Computed values

Formula & Case & Theory & Remark & BE(Ru 3d5/2) relative to the Fermi edge with single-line experimental calibration [eV] & XPS chemical shift of Ru 3d5/2 from the substrate component [eV] & Ru 3d5/2 initial-state shift vs. the substrate line [eV] & Ru 3d5/2 XPS shift due to final-state effects, measured from the substrate's own peak [eV] \\
\hline
Ru(0001) with one hcp-bound O atom per four top-layer Ru atoms (2×2 periodicity) & surface Ru atom (bonded to 9 Ru, and to Si of the adsorbate; 1.2 Å below the adsorbate-free surface's top heavy atom) beside intact adsorbed SiH2, adsorbate coverage of 0.99 per nm² & r²SCAN ΔSCF on r²SCAN+rVV10 geometries & its lab check passed, but had no case like this; a bond of the surface opens & 279.67 & -0.32 & -0.36 & 0.04 \\